CuAu-ordered Ga0.5Al0.5As, neutral v_As defect, under arsenic-rich conditions
functional: DFT-r2SCAN
formation enthalpy: 4.17 eV

Bi2Si3O9 (P63/m, #176), neutral v_O defect, 12i site at (0.08, 0.66, 0.61), O-rich conditions
functional: DFT-r2SCAN
formation enthalpy: 4.84 eV

ScFeSi (Pnma), neutral Fe vacancy, Fe-rich
functional: DFT-r2SCAN
formation enthalpy: 1.87 eV

Zn2Ti3O8 (C2/m, #12), neutral v_Ti defect, Wyckoff position 4h (0, 0.27, 0.5), in the Ti-rich limit
functional: DFT-r2SCAN
formation enthalpy: 12.25 eV

Ba2Cu2P2Te2O13 (C2/c, #15), neutral v_Ba defect, under barium-rich conditions
functional: DFT-r2SCAN
formation enthalpy: 10.01 eV

Ir3Si4 (Pnma, #62), neutral v_Si defect, 4c site (0.45, 0.25, 0.97), under Si-rich conditions
functional: DFT-r2SCAN
formation enthalpy: 1.36 eV

WMoS4 (P-6m2), neutral Mo vacancy, Mo-rich
functional: r2SCAN+rVV10
formation enthalpy: 7.24 eV

Ba2YAg5S6 (C2/m, #12), neutral v_S defect, 4i site at (0.16, 0, 0.1), S-rich conditions
functional: DFT-r2SCAN
formation enthalpy: 2.06 eV

Ba2IrO5 (Pnma), neutral O vacancy, site 8d at 0.18 0.01 0.62, O-rich
functional: DFT-r2SCAN
formation enthalpy: 2.42 eV

FeZn13 (C2/m), neutral Fe vacancy, Fe-rich
functional: DFT-r2SCAN
formation enthalpy: 0.92 eV

TiSn9O20 (C2/m), neutral Ti vacancy, Ti-rich
functional: DFT-r2SCAN
formation enthalpy: 16.37 eV

Sr2CoWO6 (P-1, #2), neutral v_Sr defect, under strontium-rich conditions
functional: r2SCAN+U
formation enthalpy: 7.51 eV

BiIrS (P213, #198), neutral v_Bi defect, under bismuth-rich conditions
functional: DFT-r2SCAN
remark: ends as S on Bi's site beside a vacancy of S
formation enthalpy: 3.31 eV

bazirite (BaZrSi3O9), neutral v_O defect, 6k site at (0.42, 0.28, 0.25), O-rich conditions
functional: DFT-r2SCAN
formation enthalpy: 5.88 eV

ordered ZnSe0.75S0.25 (P-43m, #215), neutral v_Se defect, under selenium-rich conditions
functional: DFT-r2SCAN
formation enthalpy: 3.90 eV

full-Heusler Co2TiSi, neutral v_Co defect, under cobalt-rich conditions
functional: DFT-r2SCAN
formation enthalpy: 0.93 eV

Sr3Sn5S12 (Ia-3d), neutral Sr vacancy, Sr-rich
functional: r2SCAN+rVV10
formation enthalpy: 5.89 eV

Sr3As2 (Pnma, #62), neutral v_As defect, 4c site (0.15, 0.25, 0.3), under As-rich conditions
functional: r2SCAN+rVV10
formation enthalpy: 3.84 eV

BaAuSn3 (I4mm), neutral Au vacancy, Au-rich
functional: DFT-r2SCAN
formation enthalpy: 1.16 eV

hexagonal Ga2S3 (P61, #169), neutral v_S defect, under S-rich growth conditions, 6a site at x = 0.01, y = 0.67, z = 0.71
functional: DFT-r2SCAN
formation enthalpy: 1.65 eV

Bi2Se (P-3m1, #164), neutral v_Se defect, 2c site (0, 0, 0.36), under Se-rich conditions
functional: r2SCAN+rVV10
formation enthalpy: 0.80 eV

antifluorite Mg2Ge, neutral v_Mg defect, under magnesium-rich conditions
functional: DFT-r2SCAN
formation enthalpy: 1.60 eV

CaCuP2O7 (P21/c, #14), neutral v_O defect, 4e (0.5, 0.65, 0.15), O-rich environment
functional: DFT-r2SCAN
formation enthalpy: 3.92 eV

CaFe2O4-type SrY2O4, neutral v_O defect, 4c site (0.37, 0.25, 0.52), under O-rich conditions
functional: DFT-r2SCAN
formation enthalpy: 7.06 eV